DFT results

| Formula | Symmetry | Case | Theory | Remark | Result |
|---|---|---|---|---|---|
| alpha-quartz SiO2 | P3221 | B on Si's site next to a vacancy of O, charge 0, spin 1/2, about C1 symmetry, nucleus: O with 2 Si at 1.61 to 1.63 Å, 1.63 Å from the atom with the most spin | r2SCAN on HSE06 geometries | in a test radical the isotropic part was over 25% off the all-electron value | isotropic hyperfine parameter a for ¹⁷O -54.2 MHz; electron–nuclear dipolar coupling constant T for ¹⁷O (A∥ = A_iso + 2T) -13.0 MHz |
| alpha-alumina | No. 167 | C_O–V_O, charge -1, spin 1/2, about C1 symmetry, nucleus: O with 4 Al at 1.88 to 1.99 Å, 1.95 Å from the atom with the most spin | DD-PBE0 on HSE06 geometries | - | isotropic hyperfine parameter a for ¹⁷O -26.9 MHz; electron–nuclear dipolar coupling constant T for ¹⁷O (A∥ = A_iso + 2T) -3.69 MHz; ¹⁷O CQ 2.74 MHz; atomic spin population (Voronoi partitioning) 0.025 electrons |
| monoclinic hafnium oxide | No. 14 | Co_i, charge +3, spin 1, about Ci symmetry, nucleus: O with 1 Co at 1.84 Å and 3 Hf at 2.19 to 2.28 Å, 1.84 Å from the atom with the most spin, mean of 2 alike | r2SCAN on HSE06 geometries | in a test radical the isotropic part was over 25% off the all-electron value | isotropic hyperfine parameter a for ¹⁷O -2.84 MHz; electron–nuclear dipolar coupling constant T for ¹⁷O (A∥ = A_iso + 2T) -3.23 MHz |